1. YH<sub>2</sub> (110) [Fm-3m] grown on Gd<sub>2</sub>O<sub>3</sub> (110) [Ia-3]: r2SCAN+rVV10 (remark: this method failed a lab check: work of separation) interface separation energy 2.40 J/m²
2. TaBO<sub>4</sub> (100) [I4<sub>1</sub>/amd] grown on BaPdS<sub>2</sub> (110) [Cmcm]: r2SCAN+rVV10 interface separation energy 0.451 J/m², shortest nearest-neighbour distance across the interface 2.88 angstrom, interfacial dipole 0.604 eV
3. MgAu (110) [Pm-3m] grown on ZrW<sub>2</sub> (110) [Fd-3m], fit 3: r2SCAN+rVV10 interface separation energy 3.10 J/m², shortest nearest-neighbour distance across the interface 2.78 angstrom, work function of MgAu minus that of ZrW<sub>2</sub> 0.0224 eV
4. CdSnAs<sub>2</sub> (110) [I-42d] grown on Cs<sub>2</sub>TeCl<sub>6</sub> (110) [Fm-3m]: r2SCAN+rVV10 interface separation energy 0.218 J/m², shortest nearest-neighbour distance across the interface 2.42 angstrom, interfacial dipole 0.408 eV
5. ZrO<sub>2</sub> (101) [P4<sub>2</sub>/nmc] grown on ZrGeO<sub>4</sub> (112) [I4<sub>1</sub>/a], fit 2: r2SCAN+rVV10 interface separation energy 2.86 J/m², shortest nearest-neighbour distance across the interface 1.80 angstrom, interfacial dipole -0.245 eV
6. PbBrF (001) [P4/nmm] grown on BaSnO<sub>3</sub> (100) [Pm-3m]: r2SCAN+rVV10 interface separation energy 0.468 J/m², shortest nearest-neighbour distance across the interface 2.94 angstrom, interfacial dipole -0.947 eV
7. Tl2PtCl6 (110) [Fm-3m]/KO (010) [Cmce] stack: r2SCAN+rVV10 interface separation energy 0.404 J/m², shortest nearest-neighbour distance across the interface 2.83 angstrom, interfacial dipole 2.93 eV
8. SrAg<sub>5</sub> (0001) [P6/mmm] grown on Pd (111) [Fm-3m]: r2SCAN+rVV10 interface separation energy 3.19 J/m², shortest nearest-neighbour distance across the interface 2.73 angstrom, work function of SrAg<sub>5</sub> minus that of Pd -1.54 eV
9. BaSiN<sub>2</sub> (010) [Cmce] grown on Si (110) [Fd-3m]: r2SCAN+rVV10 interface separation energy 0.577 J/m², shortest nearest-neighbour distance across the interface 3.53 angstrom, interfacial dipole -3.54 eV
10. CuGaSe<sub>2</sub> (101) [I-42d] grown on InP (110) [F-43m]: r2SCAN+rVV10 interface separation energy 0.885 J/m², shortest nearest-neighbour distance across the interface 2.16 angstrom, interfacial dipole 0.0848 eV
11. CdTe (110) [F-43m] grown on ZnSe (110) [F-43m]: r2SCAN+rVV10 interface separation energy 0.148 J/m², shortest nearest-neighbour distance across the interface 2.73 angstrom, interfacial dipole -0.256 eV
12. BaCu<sub>2</sub>O<sub>2</sub> (112) [I4<sub>1</sub>/amd] grown on CaF<sub>2</sub> (111) [Fm-3m]: r2SCAN+rVV10 interface separation energy 0.917 J/m², shortest nearest-neighbour distance across the interface 1.84 angstrom, interfacial dipole 0.967 eV
13. Fm-3m CaF2(110) on P2/c GdTaO4(010), fit 2: r2SCAN+rVV10 interface separation energy 0.808 J/m², shortest nearest-neighbour distance across the interface 2.18 angstrom, interfacial dipole -1.43 eV
14. Ag (111)/ScPO<sub>4</sub> (100): r2SCAN+rVV10 (remark: this method failed a lab check: a work of adhesion's change between two substrates) work of interfacial separation per unit area 0.520 J/m², work of adhesion (limited to the metal's work of cohesion) 0.523 J/m², equilibrium contact angle 125 degrees
15. CaSc<sub>2</sub>O<sub>4</sub> (001) [Pnma] grown on FeSi (100) [P2<sub>1</sub>3]: r2SCAN+rVV10 interface separation energy 1.57 J/m², shortest nearest-neighbour distance across the interface 1.81 angstrom, interfacial dipole -1.26 eV
16. AlInN2 (010) [Pmc2_1] [wurtzite (10-10)]/LaCrO3 (110) [Pnma] stack: r2SCAN+rVV10 interface separation energy 1.82 J/m², shortest nearest-neighbour distance across the interface 2.13 angstrom, interfacial dipole 1.08 eV